Simulation summary

[r2SCAN+rVV10] clean NiAl(110) surface, surface Al atom (bonded to 6 Ni and 2 Al, and to Cl of the adsorbate; 0.1 Å above the adsorbate-free surface's top heavy atom) beside intact adsorbed WOCl4, coverage 1.08 per nm² (remark: partly dissociated, with a bond stretched by over 18%): shortest bond length Al-Ni = 2.49 Å, longest bond length Al-Ni = 2.63 Å, shortest bond length Al-Al = 2.88 Å, longest bond length Al-Al = 2.90 Å, bond length Al-Cl (to the adsorbate) = 2.27 Å